Calculated properties

Task: estimate the DFT-r2SCAN result for Ag substituting for Mg in Mg2Ni3As [P63/mmc] (1 in 12).
Answer: length of lattice vector a 4.978 Å, lattice parameter c 7.475 Å, doped-site bond distance d_avg, averaged over the 16 nearest neighbours 2.868 Å and per-atom volume change ΔV/V0 -0.019 %